formula, system, method, remark, nuclear quadrupole coupling constant C_Q of ¹⁷O [MHz]
"InGaZnO4 (amorphous, low density, 4.75 g/cm³)", "O atom (bonded to 2 In and 2 Zn; 3.16 Å from the defect) at interstitial H (charge -1; as H on metal; nearest metals In at 1.9 Å, Zn at 1.9 Å, In at 2.3 Å, Ga at 3.1 Å and In at 3.3 Å)", LAK on r2SCAN geometries, such values missed their lab check; a learned potential made the glass; usually not the lowest form at this charge; includes a lasting rearrangement of the glass, -3.04